r²SCAN+rVV10//rev-vdW-DF2 predicts that CF2O adsorbed on Rh(100) (remark: the same calculation in rev-vdW-DF2 missed its lab check on binding energies; some starts fell apart, so it may be short-lived) has a harmonic free energy of adsorption at 10 Pa (200 °C) of 0.17 eV, a harmonic free energy of adsorption at 10 Pa (300 °C) of 0.43 eV and a harmonic free energy of adsorption at 10 Pa (400 °C) of 0.69 eV.

r²SCAN+rVV10//rev-vdW-DF2 gives CH3CCH adsorbed on Ir(100) (remark: the same calculation in rev-vdW-DF2 missed its lab check on binding energies) a harmonic free energy of adsorption at 10 Pa (200 °C) of -2.69 eV, a harmonic free energy of adsorption at 10 Pa (300 °C) of -2.42 eV and a harmonic free energy of adsorption at 10 Pa (400 °C) of -2.15 eV.

r²SCAN gives a H interstitial defect paired with a B substitutional on In (H_i–B_In) in zinc blende InP (charge +1, C3v symmetry, local vibrational mode: the 8th highest of 10, in a phonon gap) (remark: its lab check passed, but had no case like this) a harmonic wavenumber of 242 cm-1 and a harmonic wavenumber (¹⁰B in place of ¹¹B at the defect's B) of 244 cm-1.

HISS gives interstitial oxygen in amorphous indium gallium zinc oxide (In:Ga:Zn = 2:1:1) (site hosting a peroxide (O₂²⁻) unit at defect charge 0, one O lying 2.12 and 2.22 Å from two In, the other 2.01 Å from Zn and 2.16 Å from In, electron chemical potential at the CBM, ½O2 reference state) (remark: a learned potential made the glass; not checked against measurements, and a related check on crystals missed; one site in one model) a formation energy (charge -2) of -1.12 eV.

GGA-PBEsol predicts that the band of the symmetric Si-H stretch of SiH2 bonded to Cl and Si (one mode per cell) at the reacting site after the step SiH2Cl2(g) → SiH2Cl* + Cl* (at two neighbouring top atoms (bare Si and bare Si)) on otherwise H-terminated Si(111) (1.2 nm² supercell) (remark: the product may have lower forms) has a mean length of the stretching bonds of 1.499 Å.

DLPNO-CCSD(T)/CBS//B3LYP-D4 plus ωB97M-V/SMD solvation gives Si-Si scission by HF2⁻(aq) (Si model cluster: SiH(SiH3)2-SiH3) (1 further explicit water, etchant at 1 mol/L, associative path) (remark: this method missed its lab check; rough, as its top isn't a saddle; with so few waters the barrier may be far off) a Gibbs energy barrier at 25 °C (largest rise from the reactants or any minimum reached first) of 125.9 kJ/mol and a log10 of the Eyring rate per bond in s⁻¹ (25 °C, 1 mol/L of etchant) of -9.3.

RPBE//rev-vdW-DF2 predicts that the dissociation of adsorbed AlH3(N(CH3)3) into adsorbed AlH3 and adsorbed N(CH3)3 on Pt(111) (remark: this method puts whole depositions too far uphill) has a reaction energy (each species adsorbed separately) of -2.09 eV.

r²SCAN+rVV10//rev-vdW-DF2 gives SiH2I2 adsorbed on silicon-terminated RhSi(011) with the MnP structure (lattice axes b < a < c) and a precoverage of 15.2 F per nm² (1.58 nm² surface supercell) (remark: the same calculation in rev-vdW-DF2 missed its lab check on clean surfaces; the surface itself rearranges; the layer rearranges into a lower form than its reference; an adsorbed state may be short-lived; it may split as it lands; the layer has a lower arrangement that the search missed; may include a further rebuilding of the surface; the layer is metastable; it binds differently on the clean surface) a change in adsorption energy from the clean surface (positive if weaker) of 0.42 eV.

rev-vdW-DF2 predicts that cyclo[CH2CH2CH2CH2CH2CH]* on Si/Ti-terminated C54-type TiSi2 (131) (cell axes a < b < c) has a net Bader charge on the adsorbate of -0.62 e, a work function change on adsorption (one adsorbate per 1.11 nm²) of -0.58 eV and a highest harmonic wavenumber of the adsorbate of 2973 cm-1.

ωB97X-D3(BJ) gives the product complex of the gas-phase abstraction Al(CH3)2Cl + O → Al(CH2)(CH3)Cl + OH (triplet) a C-H distance (bond that the reaction breaks) of 4.00 Å, a C-H Mayer bond order (bond that the reaction breaks) of 0.00, a O-H distance (bond that the reaction forms) of 0.96 Å and a O-H Mayer bond order (bond that the reaction forms) of 0.94.

harmonic transition-state theory on optB88-vdW//rev-vdW-DF2 predicts that the reaction Ni(CH3NC(CH3)NCH2)(Me-amd)* → Ni(Me-amd)* + CH3NC(CH3)NCH2* on Ni/Si-terminated NiSi(010) (axes b < a < c) (Me-amd: N,N'-dimethylacetamidinate) (remark: the same calculation in rev-vdW-DF2 missed its lab check on barriers; the surface itself rearranges; the path may rise further; only an estimate, as no saddle converged) has a log10 of the forward rate constant in s⁻¹ (200 °C) of 11.4, a log10 of the forward rate constant in s⁻¹ (300 °C) of 11.5, a log10 of the forward rate constant in s⁻¹ (400 °C) of 11.5 and a log10 of the backward rate constant in s⁻¹ (300 °C, per site at unit coverages) of 2.1.

RPBE ΔSCF on r²SCAN+rVV10 geometries gives a C atom (in CH3Al; bonded to 3 H and Al) of reacted AlHMe2 (split into CH3Al (on Co), H (on Co) and CH3 (on Co)) on bare Co(0001) slab (adsorbed at a surface density of 1.19 × 10¹⁴ per cm²) (remark: not checked against measurements; other products may be lower; the hole is probably overscreened in this small cell) a core-level C 1s binding-energy shift (relative to C bonded to 3 H and Al in gaseous AlHMe2, after adding the adsorbate-free surface's work function) of -1.12 eV.

DD-PBE0 on HSE06 geometries gives Sc on Hf's site next to Ta on Hf's site in HfO2 [Pca21] (charge -1, spin 1/2, about C1 symmetry, nucleus: Ta with 7 O at 1.98 to 2.33 Å, part of the defect and with the most spin) (remark: transition-metal guests' couplings missed their lab check; much of the isotropic part may be the PAW potential's error; the PAW potential made test molecules' isotropic parts too large; the electron may be partly the host's own; the orbital term is left out, and may be large; the isotropic part lacks core polarization) an isotropic ¹⁸¹Ta hyperfine coupling a of -538 MHz.

PBEsol on r²SCAN+rVV10 geometries predicts that a short-circuited TiN(111)/Hf0.5Zr0.5O2(001)/TiN(111) capacitor with a polar Pca2_1 film and Ti-terminated electrodes (8 cation planes thick, ordered alloy, at -1% biaxial strain, rock-salt TiN strained to fit the film, abrupt single-domain model, polarization counted from cubic fluorite) (remark: not checked against measurements) has an out-of-plane electric field in the film (negative if it opposes the polarization) of 0.3 MV/cm.

DD-PBE0 gives interstitial H in amorphous In-Ga-Mg oxide (In:Ga:Mg = 1:1:1) (154-atom sample no. 1) (remark: a learned potential made the glass; not checked against measurements; corrected for the glass's own relaxation) a transition level below conduction band (+1/-1, between each charge's most stable site, counting only the hydride at -1) of -0.20 eV and a transition level below conduction band (+1/-1, between each charge's most stable site) of 0.38 eV.

transition-state theory with Eckart tunneling on r²SCAN-D4//ωB97X-D3(BJ) predicts that the gas-phase silylation RuCl4 + SiHCl3 → Ru(SiCl3)Cl3 + HCl (remark: not checked against measurements; a ground state's spin is unsure) has a log10 of the rate constant in cm³ molecule⁻¹ s⁻¹ (100 °C, high-pressure limit) of -26.2, a log10 of the rate constant in cm³ molecule⁻¹ s⁻¹ (200 °C, high-pressure limit) of -23.7, a log10 of the rate constant in cm³ molecule⁻¹ s⁻¹ (300 °C, high-pressure limit) of -22.1 and a log10 of the rate constant in cm³ molecule⁻¹ s⁻¹ (400 °C, high-pressure limit) of -20.9.

PBEsol on r²SCAN geometries gives an extra Au atom in fluorosilicate glass (SiOF) with 7% F (mean over cells' lowest sites) (remark: not checked against measurements; the glass is a bond-switching model; inside a band) a transition level above valence band (+2/+1) of -0.98 eV.

harmonic transition-state theory on rev-vdW-DF2 gives the reaction ScCp2Cl* → ScCpCl* + (Cp)* on Al/Sc-terminated Al3Sc(111) precovered with 3.4 CH3CH(CH2)CH3 per nm² (2.03 nm² cell) (remark: this method missed its lab check on clean surfaces' barriers; DFT didn't follow the whole path; may be too fast, as any rise to the separated fragments isn't counted) a log10 of the forward rate constant in s⁻¹ (200 °C) of -16.3, a log10 of the forward rate constant in s⁻¹ (300 °C) of -11.5, a log10 of the forward rate constant in s⁻¹ (400 °C) of -8.2 and a log10 of the reaction probability per collision from the gas (300 °C, if the layer doesn't block it) of -25.0.

PBEsol on rescaled r²SCAN geometries predicts that an additional H atom in a-W64B20N16 (mean across supercells, equilibrium occupancy θ = 0.5 at the most stable site, ideal H2 gas) (remark: not checked against measurements; a learned potential made the glass) has a log10 of the gas pressure in bar (25 °C) of 0.8, a log10 of the gas pressure in bar (100 °C) of 2.0 and a log10 of the gas pressure in bar (400 °C) of 4.3.

rev-vdW-DF2 gives Si2H6 adsorbate on the Co/Si-terminated CoSi(100) surface carrying 1.9 C2H5C5H4 per nm² (1.56 nm² surface supercell) (remark: this method missed its lab check on clean surfaces; it may split as it lands) an adsorption energy (negative if bound) of -2.39 eV.

r²SCAN on r²SCAN+rVV10 geometries gives reacted SF6 (split into F3S (on Ge), F (on Ge) and 2 × F (on Si)) on clean, dimerized Si0.5Ge0.5(100) with p(2x2) dimer buckling (adsorbed at a surface density of 0.82 × 10¹⁴ per cm²) (remark: one random arrangement of the alloy; other products may be lower) a shift of the vacuum level by the adsorbate (relative to the adsorbate-free surface) of 0.84 eV.

r²SCAN ΔSCF on r²SCAN+rVV10 geometries predicts that a C atom (in C11H24N3Zr; bonded to H, 2 C and Zr; one of 5 alike) of reacted ZrCp(NMe2)3 (turned into C11H24N3Zr (with H from the slab, on O)) on amorphous Al2O3 surface with OH at an areal density of 7.2 nm⁻² (adsorbed at a surface density of 0.45 × 10¹⁴ per cm²) (remark: its lab check passed, but had no case like this; one small patch, and a learned potential made the glass; the surface is metastable, as it has a lower form; other products may be lower) has a core-level C 1s binding energy (from the vacuum level of the adsorbate-free surface, calibrated to one measured line) of 290.36 eV.

DD-r²SCAN gives a N vacancy defect paired with a Ti substitutional on Si (Vac_N–Ti_Si) in beta-Si3N4 (at the N site with 3 Si neighbors (average distance 1.74 Å), spin moment 1 μB in the -2 charge state and 2 μB in the -3 charge state) (remark: the spin is unsure; such barriers missed their lab check, and real ones can be far lower) a classical capture barrier from the configuration-coordinate curves (electron capture at charge -2) of 0.02 eV and a Marcus capture barrier (electron capture at charge -2) of 0.01 eV.

r²SCAN+rVV10 predicts that a surface O atom (bonded to H and 3 In; donating an H bond to O; 0.9 Å below the adsorbate-free surface's top heavy atom) beside reacted acetylacetone (enol) (split into C5H7O2 (on In) and H (on O)) on In2O3(111) (bixbyite, fluorinated, bridging F at 3.4 nm⁻²) (adsorbed at a surface density of 0.56 × 10¹⁴ per cm²) (remark: other products may be lower) has a bond length O-H of 0.98 Å, a shortest bond length O-In of 2.18 Å, a longest bond length O-In of 2.37 Å and a hydrogen-bond length from H to its acceptor (donated to O) of 1.86 Å.